DFT results

[DFT (r2SCAN)] Ba6In2O (P21/c): number of electrons outside the atoms per formula unit = 0.37
[DFT (r2SCAN)] Ca6Cu2Al (Immm): number of electrons outside the atoms per formula unit = 0.90
[DFT (r2SCAN)] Ca8La (I4/mmm, No. 139): number of electrons outside the atoms per formula unit = 0.36
[DFT (r2SCAN)] Pr5Mg41 (I4/m): number of electrons outside the atoms per formula unit = 2.94
[DFT (r2SCAN)] Ra3CoN3 (P63/m): number of electrons outside the atoms per formula unit = 0.06
[DFT (r2SCAN)] La12Co6In (Im-3): number of electrons outside the atoms per formula unit = 0.61
[DFT (r2SCAN)] Y10Ga3Si3 (P-62m, No. 189): number of electrons outside the atoms per formula unit = 0.05
[DFT (r2SCAN)] Y3Al (P6_3/mmc, No. 194): number of electrons outside the atoms per formula unit = 0.26